compound & system & method & remark & result \\
\hline
bare Ru(0001) & reaction Ru(EtCp)(dmpd) → C14H19Ru* + H* (by C-H scission; Ru(EtCp)(dmpd) = (2,4-dimethylpentadienyl)(ethylcyclopentadienyl)ruthenium) at a full inhibitor layer of 3-hexyne (bound by hexyne → C6H9* + ½ H2; 3.2 per nm²), 1.57 nm² cell, gas at 10 Pa & transition-state theory on r²SCAN+rVV10 & not checked against measurements; with estimated vibrations & Arrhenius activation energy at 250 °C, relative to the adsorbed state 1.99 eV; lg(A/s⁻¹) for the forward reaction of the adsorbed reactant, T = 250 °C 14.0; log10 k_fwd (k_fwd in s⁻¹, adsorbed reactant) at 250 °C -5.1; log10 of the reactive sticking coefficient at 250 °C -18.2 \\
SiO2 (amorphous, dried, strained exposed Si, 1.4 free OH/nm²) & reaction BCl3 → BCl2* + Cl* (opening one of the surface's Si-O bonds), 1.45 nm² slab cell, gas phase at 10 Pa & transition-state theory on HSE06-D3(BJ)//r²SCAN+rVV10 & r2SCAN+rVV10 missed its lab check on sticking probabilities; one patch of a glass that a learned potential made; the slab has a lower form & Arrhenius activation energy at 250 °C, relative to the adsorbed state 0.33 eV; log10 k_fwd (k_fwd in s⁻¹, adsorbed reactant) at 250 °C 10.2; log10(k_rev/s⁻¹) at 250 °C -1.4; log10(r_fwd / s⁻¹) per site at 250 °C, reverse reaction neglected 3.0 \\